DFT results

We ran r2SCAN on a Zn atom (bonded to 4 O at 2.01 to 2.07 Å) in amorphous GaZnO_x (Ga/Zn = 1/5) (quenched sample no. 4, free of defects) (remark: such values missed their lab check; a learned potential made the glass) and found that its quadrupole coupling C_Q of ⁶⁷Zn is -15.9 MHz and its field-gradient asymmetry η is 0.80.